glassy Ga$_2$O$_3$, reaction Ga-O + NH3 → Ga-NH2 + H-O of one molecule with one Ga-O bond, at one 1.79 Å bond picked for a low transition state and for a low product, with the attacked Ga bonded to 4 O, and the leaving O to 2 Ga at an angle of 103° to the bond, before the molecule comes by r²SCAN+rVV10 (remark: a learned potential made the glass) => Bader charge of the attacked Ga 1.90 e, Bader charge of the leaving O -1.23 e